| formula | case | method | remark | nuclear quadrupole interaction constant C_Q(¹¹⁵In) [MHz] |
|---|---|---|---|---|
| am-InGaZnO₄ | In atom (bonded to 5 O; 3.59 Å from the defect) at interstitial H (charge -1; as H on metal; nearest metals Zn at 1.7 Å, In at 1.9 Å, Zn at 2.6 Å, Zn at 3.4 Å and Ga at 3.4 Å) | HSE06 on r²SCAN geometries | such values missed their lab check, which had only other elements; a learned potential made the glass; usually not the lowest form at this charge | 122 |